Computed values

[r2SCAN+rVV10] GaN(10-10) clean surface, reaction H2S → SH* + H* (dissociative adsorption), 0.99 nm² supercell: d(H-N) of the new bond, product = 1.02 angstrom, d(S-Ga) of the new bond, product = 2.22 angstrom
[r2SCAN+rVV10] clean InN(000-1) surface with indium adatoms in a (2×2) arrangement, reaction H2(g) → H* + H* (dissociative adsorption; H goes to the N rest atom and H to the In adatom) at an adatom and the nearest rest atom (bare In and bare N), 1.30 nm² supercell: d(H-N) of the new bond, product = 1.02 angstrom, d(H-In) of the new bond, product = 1.71 angstrom